First-principles data

Q: What does HSE06 with spin–orbit coupling give for holes in BaCaMgBi2 [Cmc21]?
A: The Seebeck coefficient at 900 K and a carrier concentration of 1e+18 cm⁻³ is 0 uV/K.

Task: estimate the HSE06 with spin–orbit coupling result for electron transport in LiSrBi [No. 62].
Answer: Seebeck coefficient at 900 K and a carrier concentration of 1e+18 cm⁻³ -47 uV/K, Seebeck coefficient at 900 K and a carrier concentration of 1e+19 cm⁻³ -385 uV/K, Seebeck coefficient at 900 K and a carrier concentration of 1e+20 cm⁻³ -262 uV/K and Seebeck coefficient at 900 K and a carrier concentration of 1e+21 cm⁻³ -103 uV/K

Q: What does HSE06 with spin–orbit coupling give for p-type transport in KCuO [No. 139]?
A: The Seebeck coefficient at 900 K and a carrier concentration of 1e+18 cm⁻³ is 838 uV/K, the Seebeck coefficient at 900 K and a carrier concentration of 1e+19 cm⁻³ is 639 uV/K, the Seebeck coefficient at 900 K and a carrier concentration of 1e+20 cm⁻³ is 441 uV/K and the Seebeck coefficient at 900 K and a carrier concentration of 1e+21 cm⁻³ is 246 uV/K.

Task: estimate the HSE06 with spin–orbit coupling result for p-type transport in BaPd2S4 [No. 11].
Answer: Seebeck coefficient at 900 K and a carrier concentration of 1e+18 cm⁻³ 772 uV/K, Seebeck coefficient at 900 K and a carrier concentration of 1e+19 cm⁻³ 574 uV/K, Seebeck coefficient at 900 K and a carrier concentration of 1e+20 cm⁻³ 375 uV/K and Seebeck coefficient at 900 K and a carrier concentration of 1e+21 cm⁻³ 181 uV/K